Calculated properties

## TaNbC2 (space group P-6m2), (11-20) surface, 9.3 Å film
PW91 results
D(E) averaged from about 0.2 eV below to about 0.2 eV above EF: 0.659 states/eV per atom

## GaTlSeTe (space group P6₃mc)
PBE+D3+SOC results
remark: doubtful
D(E) averaged from about 0.2 eV below to about 0.2 eV above EF: 0.123 states/eV per atom

## Al₃NiCoAg (space group P3m1), (112̄0) slab, thickness t = 8.4 Å
DFT (PBE) results
D(E) averaged from about 0.2 eV below to about 0.2 eV above EF: 0.606 states/eV per atom

## Ru3Pt (space group Imm2), (100) surface, 4.1 Å film
DFT (PBE) results
D(E) averaged from about 0.2 eV below to about 0.2 eV above EF: 1.583 states/eV per atom

## B1 hafnium monocarbide, (110) slab, thickness t = 19.4 Å
DFT (PBE) results
D(E) averaged from about 0.2 eV below to about 0.2 eV above EF: 0.253 states/eV per atom

## manganese metal (space group Fm3̄m)
RPBE results
remark: doubtful
D(E) averaged from about 0.2 eV below to about 0.2 eV above EF: 1.491 states/eV per atom
mean Fermi speed: 3.958 10⁵ m/s

## MnAsO3 (space group R3m)
DFT (PBEsol) results
D(E) averaged from about 0.2 eV below to about 0.2 eV above EF: 0.153 states/eV per atom
spin polarization near the Fermi level: 100 %
maximum spin magnetic moment on a single atom: 3.660 Bohr magnetons

## rutile VO2 (space group P42/mnm), (100) surface, 9.1 Å film
DFT-LDA results
D(E) averaged from about 0.2 eV below to about 0.2 eV above EF: 0.643 states/eV per atom

## GaTiSb (space group Fdd2), (100) slab, thickness t = 4.0 Å
DFT (PBE) results
D(E) averaged from about 0.2 eV below to about 0.2 eV above EF: 0.616 states/eV per atom

## VTiTe₄ (space group P2/m), 2D sheet, N = 2 layers
PBE+D3(BJ) results
D(E) averaged from about 0.2 eV below to about 0.2 eV above EF: 0.577 states/eV per atom
spin polarization near the Fermi level: 34.95 %
maximum spin magnetic moment on a single atom: 1.229 Bohr magnetons

## 1T-tantalum(IV) sulfide
DFT-LDA results
D(E) averaged from about 0.2 eV below to about 0.2 eV above EF: 0.447 states/eV per atom
mean Fermi speed: 5.811 10⁵ m/s

## titanium, (0001) thin film, with a thickness of about 14 Å
DFT (PBEsol) results
D(E) averaged from about 0.2 eV below to about 0.2 eV above EF: 1.513 states/eV per atom

## antifluorite diberyllium boride (space group Fm3̄m), (311) slab, thickness t = 11.0 Å
PBEsol+D3(BJ) results
D(E) averaged from about 0.2 eV below to about 0.2 eV above EF: 0.319 states/eV per atom

## AlAg (space group P3̄m1), (101̄0) slab, thickness t = 7.7 Å
DFT (r2SCAN) results
remark: doubtful
D(E) averaged from about 0.2 eV below to about 0.2 eV above EF: 0.290 states/eV per atom

## CuCo (space group P6̄m2), (112̄0) slab, thickness t = 6.1 Å
DFT (PBEsol) results
D(E) averaged from about 0.2 eV below to about 0.2 eV above EF: 1.122 states/eV per atom
spin polarization near the Fermi level: -74.38 %
maximum spin magnetic moment on a single atom: 1.808 Bohr magnetons

## VScSiGe (space group Pmc2₁), (010) slab, thickness t = 15.2 Å
DFT (PBEsol) results
D(E) averaged from about 0.2 eV below to about 0.2 eV above EF: 0.823 states/eV per atom

## W (space group Im-3m)
DFT (r2SCAN) results
D(E) averaged from about 0.2 eV below to about 0.2 eV above EF: 0.392 states/eV per atom
mean Fermi speed: 8.479 10⁵ m/s

## TiPdSi2 (space group Pmn21), (100) surface, 7.8 Å film
DFT-LDA results
D(E) averaged from about 0.2 eV below to about 0.2 eV above EF: 0.475 states/eV per atom

## full-Heusler SnCo₂Ti, (110) slab, thickness t = 6.5 Å
DFT-LDA results
D(E) averaged from about 0.2 eV below to about 0.2 eV above EF: 0.704 states/eV per atom
spin polarization near the Fermi level: 3.39 %
maximum spin magnetic moment on a single atom: 0.497 Bohr magnetons

## NiPtGe₂ (space group Pmn2₁), (100) slab, thickness t = 7.2 Å
DFT (PBEsol) results
D(E) averaged from about 0.2 eV below to about 0.2 eV above EF: 0.471 states/eV per atom

## MoNbS₄ (space group Cm), 2D sheet, 1-layer
DFT (PBE) results
D(E) averaged from about 0.2 eV below to about 0.2 eV above EF: 0.488 states/eV per atom

## TiSi2-type titanium digermanide, (100) slab, thickness t = 6.2 Å
DFT (PBEsol) results
D(E) averaged from about 0.2 eV below to about 0.2 eV above EF: 0.860 states/eV per atom

## molybdenum, (001) slab, thickness t = 7.9 Å
DFT (PBE) results
D(E) averaged from about 0.2 eV below to about 0.2 eV above EF: 1.434 states/eV per atom

## ordered Hf₀.₅Ti₀.₅Si (space group R3̄m)
DFT (PBEsol) results
remark: doubtful
D(E) averaged from about 0.2 eV below to about 0.2 eV above EF: 0.178 states/eV per atom